Simulation summary

Task: estimate the HSE06 result for manganese incorporated on the ruthenium sublattice in RuCo₂NiAl₄ [P4/mmm] (1 in 4) (remark: doubtful: the cells may be in different spin or electronic states, so their differences needn't come from the stated change).
Answer: electronic DOS in a window of about ±0.4 eV centered on the Fermi energy 0.231 states/eV per atom

Q: What does rVV10 give for germanium incorporated on the indium sublattice (next to 5 Te) in In₄SSe₂Te₃ [Cm] (1 in 12) (remark: doubtful: the cells may differ in a second way, such as a distortion that only some of them made, so their differences needn't come from the stated change)?
A: The electronic DOS in a window of about ±0.4 eV centered on the Fermi energy is 0.321 states/eV per atom.

Q: What does r2SCAN give for a neutral Ag vacancy (next to 9 Ag and 3 Au) in AuAg3 [C2/m] (36-atom cell)?
A: The electronic DOS in a window of about ±0.4 eV centered on the Fermi energy is 0.261 states/eV per atom.

Q: What does r2SCAN+rVV10 give for Hf₂AgCu [P4mm]?
A: The electronic DOS in a window of about ±0.4 eV centered on the Fermi energy is 0.485 states/eV per atom.

Task: estimate the LDA result for gold incorporated on the silver sublattice in La₂AgCu₃Al₄ [P4̄m2] (1 in 4).
Answer: electronic DOS in a window of about ±0.4 eV centered on the Fermi energy 0.664 states/eV per atom

Task: estimate the r2SCAN+rVV10 result for Ca₃Pd₂In₃Ge [P31m].
Answer: electronic DOS in a window of about ±0.4 eV centered on the Fermi energy 0.383 states/eV per atom

Task: estimate the r2SCAN result for VCo₂Ni₃ [Cm] (remark: doubtful).
Answer: electronic DOS in a window of about ±0.4 eV centered on the Fermi energy 0.888 states/eV per atom, spin polarization near the Fermi level -48.03 %, maximum local spin moment 1.748 Bohr magnetons and mixing energy relative to VNi₅ and VCo₅ in the C2/m structure 14.59 meV per atom

Q: What does r2SCAN+rVV10 give for nickel incorporated on the platinum sublattice (site 1 of 2) in Ba₆Pt₂PdAu [R3] (1 in 6)?
A: The electronic DOS in a window of about ±0.4 eV centered on the Fermi energy is 0.592 states/eV per atom.

Q: What does HSE06 give for tin incorporated on the indium sublattice in Nb₂Ir₂In [P4/mbm] (1 in 6)?
A: The electronic DOS in a window of about ±0.4 eV centered on the Fermi energy is 0.404 states/eV per atom.

Task: estimate the WC result for La₆Sn₂NO [Fm3̄m].
Answer: electronic DOS in a window of about ±0.4 eV centered on the Fermi energy 0.760 states/eV per atom

Task: estimate the PBEsol result for Cd substituting for Mg (next to 3 Ir and 5 Rh) in Mg4IrRh3 [R-3m] (1 in 16).
Answer: electronic DOS in a window of about ±0.4 eV centered on the Fermi energy 0.823 states/eV per atom

Task: estimate the BLYP result for the neutral bismuth vacancy in Ti₄SnBiN₂ [P6̄m2] (32-atom cell).
Answer: electronic DOS in a window of about ±0.4 eV centered on the Fermi energy 0.665 states/eV per atom